Simulation summary

- α-cristobalite SiO2(101) with 4.9 single silanols per nm², band of the Mo-Cl stretch of Cl bonded to Mo (one mode per cell) at the reacting site after the step O-MoCl4* + BEt3 → O-MoEtCl3* + BEt2Cl (earlier: MoCl5 binds at O-H and loses Cl as HCl), 1.6 nm² cell: r²SCAN+rVV10 (remark: the product may have lower forms) mean bond length ⟨r⟩ of the stretching bonds 2.309 Å, longitudinal Cartesian force constant between the bonded atoms 10.5 eV/Å²